Calculated properties

Compound, Space group, Theory, ΔEf [eV per atom], lab value
cotunnite-type lead bromide, #62, r²SCAN-L, -1.05, "formation enthalpy = -277.4 kJ/mol, or -0.9584 eV/atom (298 K)"